| formula | symmetry | method | ΔHf [eV atom⁻¹] |
|---|---|---|---|
| V2GaC | R3m | PET-OMat-S (machine-learned potential) | -0.5 |
| BaCu2Sn2 | C2/m | PBEsol | -0.4 |
| Ni5GeSn | P4/mmm | r²SCAN | -0.1 |
| Ba2PdLi | R3m | PBEsol | -0.3 |